Within r²SCAN+U, V3O5F in Amm2 is found to have a hole effective density of states (Nv) at 300 K of 1.5e+20 per cm³, a ΔE to next VB (same spin) of 0.20 eV and an energy separation between the spin-up and spin-down valence-band maxima of 1.70 eV.

Within r²SCAN+rVV10, AuTaTe5 in Cmcm is found to have a formation energy of -0.24 eV atom⁻¹.